{"formula": "RuCl2(CO)3 adsorbed on Ru/Si-terminated CsCl-type RuSi(110) precovered with 14.4 Si per nm²", "case": "supercell area of 0.97 nm²", "xc": "r2SCAN+rVV10//rev-vdW-DF2", "remark": "the same calculation in rev-vdW-DF2 missed its lab check on clean surfaces; the surface itself rearranges", "E_ads (negative if bound) [eV]": -2.25, "ΔE_ads relative to the clean surface (positive = weaker adsorption) [eV]": 1.12}
{"formula": "Al(C2H5)3F* + ZrF3* → Al(C2H5)2F* + Zr(C2H5)F3* on the Al-terminated (110) surface of D0₂₃ ZrAl3", "xc": "RPBE//rev-vdW-DF2", "remark": "this method puts whole depositions too far uphill", "reaction energy for separately adsorbed reactants and products [eV]": -0.47}
{"formula": "periclase (MgO)", "case": "Ga–H defect pair (Ga(Mg)–H(i)), charge -1, spin 1/2, about C3v symmetry, nucleus: Mg with 1 H at 1.84 Å and 6 O at 2.11 to 2.25 Å, 2.88 Å from the atom with the most spin, mean of 3 alike", "xc": "HSE06", "remark": "this charge is never the stable one; the isotropic part lacks core polarization", "isotropic part of the ²⁵Mg hyperfine tensor [MHz]": -1.62, "b(²⁵Mg) = (A∥ − a)/2 [MHz]": -0.39}
{"formula": "alpha-quartz GeO2", "sg": "P3121", "case": "Al on Ge's site next to P on Ge's site, charge 0, C1 symmetry, local vibrational mode: the 12th highest of 12, in a phonon gap", "xc": "r2SCAN", "remark": "may lie within the host's longitudinal optical band", "fractional contribution to the kinetic energy of the mode from one oxygen atom located 1.74 Å from the defect aluminum": 0.13, "fractional contribution to the kinetic energy of the mode from one oxygen atom located 1.50 Å from the defect phosphorus": 0.13, "proportion of the vibrational mode's kinetic energy localised on the aluminum of the defect": 0.11, "mode kinetic energy fraction on O at 1.73 Å from the defect Al atom (higher value of 2 such neighbors)": 0.09, "fractional contribution to the kinetic energy of the mode from one oxygen atom located 1.56 Å from the defect phosphorus": 0.07, "fractional contribution to the mode's kinetic energy from the smaller contributor of 2 oxygen atoms 1.73 Å from the defect's aluminum": 0.04}
{"formula": "the reaction Rh(Me-amd)(CO)2* → Rh(CO)2* + Me-amd* on Rh(111) precovered with 1.9 Me-amd per nm²", "case": "1.57 nm² cell, Me-amd: N,N'-dimethylacetamidinate", "xc": "harmonic transition-state theory on rev-vdW-DF2", "remark": "this method missed its lab check on clean surfaces' barriers; the saddle has no imaginary mode on a rigid slab; the saddle is mainly another motion than the bond's breaking; may be too fast, as any rise to the separated fragments isn't counted", "log10 kf(200 °C) in s⁻¹": 11.6, "log10 kf(300 °C) in s⁻¹": 11.8, "log10 kf(400 °C) in s⁻¹": 11.9, "decadic logarithm of the reactive sticking coefficient at 300 °C in the absence of blocking by the layer": 0.0}
{"formula": "glassy La2Si2O7", "case": "reaction La-O + HCl → La-Cl + H-O of one molecule with one La-O bond, attack at La in 8-fold O coordination, breaking a typical 2.64 Å bond to O, which has 1 Si and 3 La nearest neighbors and bond angles of 94°, 98° and 113° with that bond", "xc": "r2SCAN+rVV10", "remark": "this method missed its lab check on reaction energies; a learned potential made the glass; other bonds change too; the search is unsure in glasses with a metal; the molecule falls apart with no barrier; the attacked bond doesn't fully break", "reaction energy ΔE referenced to the isolated molecule and the bare glass, negative if favorable [eV]": -0.43}
{"formula": "HfO2", "sg": "#29", "case": "Ti–O defect pair (Ti(Hf)–O(i)), q = +1, S = 1/2, approximately C1 symmetry", "xc": "PBEsol on HSE06 geometries", "remark": "this charge is never the stable one; the electron may be partly the host's own", "sum of Hf atomic spin populations [electrons]": 0.00, "sum of O atomic spin populations [electrons]": 1.00, "sum of Ti atomic spin populations [electrons]": -0.01}
{"formula": "Mg at the coincidence boundary between W (001) and TiN (001)", "case": "solute coverage 1 atom per 0.80 nm², 8:9 coincidence cell, 45° rotation, TiN strained -0.2% and -0.2%", "xc": "r2SCAN", "remark": "this method missed its lab check; an idealized interface, with no sites tried inside the TiN", "free-surface minus interface segregation energy per solute atom (Rice-Wang, negative = embrittling), with the solute on the W fracture surface [eV]": -1.93, "change in the Griffith work of interfacial separation due to the solute (solute on the W fracture surface) [J m⁻²]": -0.38}
{"formula": "WSi2", "sg": "I4/mmm", "case": "S migration by the interstitial mechanism, in the fastest direction, within the (001) plane, under 1 bar each of H2S and H2, as if the solution stayed dilute and no compound formed", "xc": "RPBE + harmonic transition-state theory on rescaled r2SCAN geometries and vibrations", "remark": "not checked against measurements", "log10 permeability in atoms/(m·s) at 100 °C": -88.9, "log10 permeability in atoms/(m·s) at 400 °C": -40.5, "log10 permeability in atoms/(m·s) at 800 °C": -18.0}
{"formula": "hexagonal BN", "case": "O–vacancy defect pair (O(N)–V(B)), charge state -2, C2 symmetry, experimental lattice parameters", "xc": "RPBE", "mean O–B distance (defect O to 2 B neighbours) [angstrom]": 1.382}
{"formula": "OH-terminated amorphous SiO2 (4.1 OH nm⁻²)", "case": "V atom (in ClOV; bonded to O and Cl, and to 2 O of the surface) of the adsorbed product of the step O-H* + O-VOCl2* → (O)2VOCl* + HCl (earlier: VOCl3 binds at O-H and loses Cl as HCl), coverage = 0.69/nm2", "xc": "r2SCAN on r2SCAN+rVV10 geometries", "remark": "one small patch, and a learned potential made the glass; the surface is metastable, as it has a lower form; the product may have lower forms; less sure, as electrons probably drifted into a level that the hole pulls down", "Q_Bader of V (final state, incl. core-hole charge) [e]": 1.85, "adsorbate's uptake of Bader electrons in response to core ionisation (overstates the charge transfer)": 0.69}
{"formula": "H2 coadsorbed with acac on Mo(110) (acac preadsorbed at 1.7 nm⁻²)", "case": "1.75 nm² cell, acac: acetylacetonate", "xc": "rev-vdW-DF2", "remark": "the search may have missed a lower arrangement of the layer", "adsorbate net charge from Bader charge analysis [e]": -0.15, "change in surface work function after adsorption [eV]": -0.04, "highest adsorbate normal-mode frequency (harmonic approximation) [cm^-1]": 2510}